| compound | space group | functional | remark | T_CW [K] |
|---|---|---|---|---|
| C8H18Cl3FeN2O6 | C2, No. 5 | r²SCAN+U+rVV10 | - | -2.2 |
| In2Zn2La3 | C2/m, No. 12 | r2SCAN meta-GGA | - | 78 |
| CrSr6N5 | P63/mcm, No. 193 | r2SCAN meta-GGA | With all its spins parallel, the crystal lies 158 meV per spin above this order in r2SCAN, which is far more than in the model. So its spins don't follow the model, and none of these values can be relied on | -11 |
| BiCa6O8 | Fm-3m, No. 225 | r2SCAN meta-GGA | - | 34 |
| HgV2P4O14 | P-1, No. 2 | r²SCAN+U | - | 3.5 |
| NiNa2Cl5 | P21/m, No. 11 | r²SCAN+U+rVV10 | - | -156 |
| Ni3Mo2O11Se | P-1, No. 2 | r²SCAN+U | - | 10 |
| Co3Fr2S4 | Ibam, No. 72 | r2SCAN meta-GGA | - | -694 |
| C12H14CoF2N2O8 | C2/m, No. 12 | r²SCAN+rVV10 | - | -1.1 |
| FeCo3S4 | P-43m, No. 215 | r2SCAN meta-GGA | - | -771 |
| Ba2CaNi3F12 | R-3m | r²SCAN+U | - | -39 |
| BiCu3O8Se2Cl francisite | - | r²SCAN+U+rVV10 | - | 53 |